DFT results

Crystal & Space group & Case & Functional & Remark & Result \\
\hline
CuZn2InSe4 & I-42m & Mg on In's site & DFT-HSE06 & further charges may be stable & transition level above valence band (0/-1) 0.06 eV; transition level below conduction band (0/-1) 1.37 eV \\
kyawthuite (BiO$_{4}$Sb) & C2/c, no. 15 & interstitial Bi & r²SCAN with HSE06 band edges & further charges may be stable & transition level above valence band (+5/+3) 0.51 eV \\
Al$_{7}$BN$_{8}$ & Cm, no. 8 & N-on-Al antisite defect, 4b site (0.26, 0.25, 0.51) & DFT-HSE06 & - & transition level above valence band (+2/+1) 1.78 eV; transition level below conduction band (+2/+1) 3.27 eV; transition level above valence band (+1/0) 2.47 eV; transition level below conduction band (+1/0) 2.59 eV; transition level above valence band (0/-1) 2.74 eV; transition level below conduction band (0/-1) 2.31 eV \\
monoclinic Ba$_{2}$BiO$_{6}$Sb & - & Ba-on-Bi antisite defect & r²SCAN with HSE06 band edges & - & transition level above valence band (0/-1) 0.01 eV; transition level below conduction band (0/-1) 2.80 eV \\
cubic antiperovskite BiCa$_{3}$N & - & O atom occupying a Bi lattice site & DFT-HSE06 & - & transition level above valence band (+1/0) 0.57 eV; transition level below conduction band (+1/0) 0.48 eV \\
melt-quenched amorphous O-Ti (33.3 at.% Ti, balance O) & - & Co atom occupying a Ti site, ⟨…⟩ over sites & DFT-HSE06 & this method failed its lab check; a learned potential made the glass; the carrier often lies away from the defect & transition level above valence band (-2/-3) 3.64 eV; transition level below conduction band (-2/-3) 0.60 eV \\
IrSSb & Pbca, no. 61 & F atom occupying a S lattice site & DFT-HSE06 & further charges may be stable & transition level above valence band (+1/0) 1.26 eV; transition level below conduction band (+1/0) 0.82 eV; transition level above valence band (0/-1) 1.57 eV; transition level below conduction band (0/-1) 0.51 eV \\
chalcopyrite CuInTe$_{2}$ & - & interstitial In & DFT-HSE06 & - & transition level above valence band (+3/+1) 0.22 eV; transition level below conduction band (+3/+1) 0.81 eV; transition level above valence band (+1/0) 1.02 eV; transition level below conduction band (+1/0) 0.00 eV \\
zinc-blende BP & F-43m & P vacancy & DD-RSH-CAM & - & transition level above valence band (-1/-2) 1.36 eV; transition level below conduction band (-1/-2) 0.59 eV \\
rock-salt PbTe & Fm-3m & Te vacancy & DFT-HSE06 & further charges may be stable & transition level above valence band (+2/0) 0.78 eV; transition level below conduction band (+2/0) 0.37 eV \\
α-CaO$_{3}$Si & C2/c, no. 15 & O vacancy, 8f site at (0.15, 0.15, 0.19) & DFT-HSE06 & further charges may be stable & transition level above valence band (+2/+1) 2.45 eV; transition level below conduction band (+2/+1) 4.09 eV \\
ordered LiTa$_{0.125}$Nb$_{0.875}$O$_{3}$ & R3, no. 146 & Ti atom occupying a Ta lattice site & r²SCAN with HSE06 band edges & further charges may be stable & transition level above valence band (+2/-1) 1.30 eV \\
KGeO(PO4) & Pna21 & Sb on Ge's site, site 4a at 0.13 0.5 0.56 & DD-RSH-CAM & - & transition level above valence band (+1/-1) 5.85 eV; transition level below conduction band (+1/-1) 2.40 eV \\
Nd$_{2}$O$_{5}$S$_{2}$Ti$_{2}$ & I4/mmm, no. 139 & F atom occupying a S lattice site & r²SCAN with HSE06 band edges & further charges may be stable; 4f levels left out & transition level above valence band (+1/0) 2.02 eV \\
PtO2 & P63mc & F on O's site, site 2a at 0 0 0.11 & DD-RSH-CAM & - & transition level above valence band (0/-1) 2.63 eV; transition level below conduction band (0/-1) 0.95 eV \\
BiCa$_{2}$F & P2$_{1}$/c, no. 14 & H interstitial defect & DFT-HSE06 & - & transition level above valence band (+1/-1) 0.47 eV; transition level below conduction band (+1/-1) 1.09 eV \\
GeO$_{6}$Se$_{2}$ & Pa$\bar{3}$, no. 205 & interstitial O & DFT-HSE06 & - & transition level above valence band (+2/+1) 0.56 eV; transition level below conduction band (+2/+1) 4.53 eV \\
GeI$_{6}$K$_{2}$O$_{18}$ & R$\bar{3}$, no. 148 & interstitial O & r²SCAN with HSE06 band edges & - & transition level above valence band (+3/+2) 0.55 eV; transition level above valence band (+2/+1) 1.15 eV \\
zinc-blende InP & F-43m & interstitial Si & DFT-HSE06 & - & transition level above valence band (+2/0) 1.26 eV; transition level below conduction band (+2/0) 0.16 eV \\
Bi$_{6}$CaO$_{20}$V$_{4}$ & P$\bar{1}$, no. 2 & Ca-on-Bi antisite defect, Wyckoff position 2i (0.42, 0.79, 0.07) & r²SCAN with HSE06 band edges & further charges may be stable & transition level above valence band (+1/-1) 0.27 eV \\
F$_{4}$Pd & Fdd2, no. 43 & O atom occupying a F lattice site, 16b site (0.11, 0.09, 0.26) & DD-RSH-CAM & - & transition level above valence band (0/-1) 4.56 eV; transition level below conduction band (0/-1) 0.96 eV \\
zincblende Ge$_{0.5}$Si$_{0.5}$ & - & interstitial Si & DFT-HSE06 & further charges may be stable & transition level above valence band (+2/0) 0.44 eV; transition level below conduction band (+2/0) 0.66 eV \\
As$_{4}$Ca$_{3}$In$_{2}$ & Pnnm, no. 58 & H interstitial defect & DD-RSH-CAM & - & transition level above valence band (+1/-1) 0.72 eV; transition level below conduction band (+1/-1) 0.23 eV \\
Br$_{7}$Cs$_{2}$Ge$_{2}$Rb & C2/m, no. 12 & H interstitial defect & DFT-HSE06 & further charges may be stable & transition level above valence band (+1/-1) 0.55 eV; transition level below conduction band (+1/-1) 1.22 eV \\
tetradymite Bi$_{2}$STe$_{2}$ & - & S-on-Bi antisite defect & DD-RSH-CAM & - & transition level above valence band (+1/0) 0.20 eV; transition level below conduction band (+1/0) 0.45 eV; transition level above valence band (0/-1) 0.28 eV; transition level below conduction band (0/-1) 0.37 eV \\
black P & Cmce, no. 64 & Cu interstitial defect & r²SCAN+rVV10 with HSE06 band edges & further charges may be stable & transition level above valence band (+1/0) 0.38 eV; transition level below conduction band (+1/0) 0.02 eV \\
double perovskite Ba$_{2}$InO$_{6}$Ta & - & In vacancy & r²SCAN with HSE06 band edges & - & transition level above valence band (+3/+2) 0.56 eV; transition level below conduction band (+3/+2) 5.32 eV; transition level above valence band (+1/0) 1.14 eV; transition level below conduction band (+1/0) 4.74 eV \\
B20 GeRu & P2$_{1}$3, no. 198 & Ge vacancy & DD-RSH-CAM & further charges may be stable & transition level above valence band (-1/-2) 0.10 eV; transition level below conduction band (-1/-2) 0.26 eV \\
ordered LiTa$_{0.25}$Nb$_{0.75}$O$_{3}$ & R3, no. 146 & Li-on-Nb antisite defect, Wyckoff position 3a (0, 0, 0.11) & r²SCAN with HSE06 band edges & further charges may be stable & transition level above valence band (+2/+1) 0.07 eV; transition level below conduction band (+2/+1) 4.97 eV \\
MgBeSn2As4 & I-4 & O on As's site & DFT-HSE06 & - & transition level above valence band (+1/0) 0.32 eV; transition level below conduction band (+1/0) 0.95 eV; transition level above valence band (0/-1) 0.50 eV; transition level below conduction band (0/-1) 0.76 eV \\
Na2BeB2O5 & C2/c & interstitial B & r²SCAN with HSE06 band edges & further charges may be stable & transition level above valence band (+3/+1) 3.22 eV; transition level below conduction band (+3/+1) 3.54 eV; transition level above valence band (+1/0) 4.63 eV; transition level below conduction band (+1/0) 2.13 eV; transition level above valence band (0/-1) 4.95 eV; transition level below conduction band (0/-1) 1.81 eV \\
alpha-O$_{6}$P$_{2}$Zn & - & S atom occupying an O lattice site, 8f site at (0.12, 0.07, 0.66) & r²SCAN with HSE06 band edges & further charges may be stable & transition level above valence band (+3/+2) 0.05 eV \\